compound & system & functional & remark & result \\
\hline
amorphous SiO$_{2}$ with 4.1 OH groups per square nanometer & reaction O-H* + O-VCl3* → (O)2VCl2* + HCl (later ligand exchange; following O-H* + VCl4 → O-VCl3* + HCl; the grafted V is bonded to one O and one OH of the surface), 1.45 nm² cell & r²SCAN+rVV10 & one patch of a glass that a learned potential made & change in activation barrier due to zero-point energy -0.14 eV; change in zero-point energy on reaction to the separated products -0.15 eV \\
β-Si$_{3}$N$_{4}$(0001) surface with 6.0 NH$_{2}$/nm² and 6.0 NH/nm² & reaction N-SiH2(NEt2)* + NH2 → N-SiH(NH2)(NEt2)* + H (ligand's substitution by a radical; following N-H* + SiH2(NEt2)2 → N-SiH2(NEt2)* + HNEt2; the grafted Si is bonded to one NH of the surface), 1.50 nm² cell & r²SCAN+rVV10 & an electron probably moves on adsorption; the surface has already gained unpaired spins & ZPE contribution to the surface reaction barrier E$_{a}$, referenced to the adsorbed reactant -0.07 eV; change in the pre-reaction adsorption energy on including ZPE 0.17 eV \\